Computed values

When ZnCdSnGeAs4 (P1) is calculated with r2SCAN meta-GGA, the D$_{calc}$ is 5.483 g cm⁻³, the average nearest-neighbor distance is 2.493 Å, the unit cell dimension a is 7.157 Å, the b is 7.163 Å, the c-axis lattice parameter is 13.19 Å and the average distance from Ge to its 4 nearest neighbors is 2.453 Å.
We ran HSE06 hybrid DFT on rhombohedral lithium tantalum bismuth oxide (Li$_{12}$Ta$_{3}$BiO$_{16}$) (R3m) and found that its D$_{calc}$ is 5.951 g cm⁻³, its average nearest-neighbor distance is 1.974 Å, its unit cell dimension a is 11.95 Å, its c-axis lattice parameter is 7.383 Å, its average distance from Bi to its 6 nearest neighbors is 2.091 Å and its average distance from Ta to its 6 nearest neighbors is 2.016 Å.
Experiment gives CaSb2O6 (P-31m) a = 5.23, c = 5.02 Å (PbSb2O6 type). We ran HSE06 hybrid DFT on PbSb2O6-type calcium metaantimonate and found that its D$_{calc}$ is 5.200 g cm⁻³, its average nearest-neighbor distance is 2.037 Å, its unit cell dimension a is 5.253 Å, its c-axis lattice parameter is 5.072 Å and its average distance from Sb to its 6 nearest neighbors is 1.989 Å.
We ran r2SCAN meta-GGA on tetragonal TiV$_{3}$Rh$_{4}$ intermetallic (I4/mmm) and found that its D$_{calc}$ is 9.232 g cm⁻³, its average nearest-neighbor distance is 2.657 Å, its unit cell dimension a is 5.536 Å, its c-axis lattice parameter is 7.186 Å, its average distance from Ti to its 12 nearest neighbors is 2.694 Å and its average distance from V to its 12 nearest neighbors is 2.694 Å.